First-principles data

| Compound | Symmetry | Theory | Result |
|---|---|---|---|
| Y4CoPt3 | Pmm2 | r²SCAN + spin-orbit coupling | magnetic anisotropy constant 0.38 MJ/m³; magnetic anisotropy energy 0.42 meV per magnetic atom |
| CuCdCl4·4H2O | P-1 | r²SCAN+rVV10 | rms displacement along one axis at 298 K (Cu) 0.138 Å; rms displacement along one axis at 298 K (Cd) 0.136 Å; rms displacement along one axis at 298 K (O) 0.158 Å; rms displacement along one axis at 298 K (H) 0.224 Å; rms displacement along one axis at 298 K (Cl) 0.144 Å |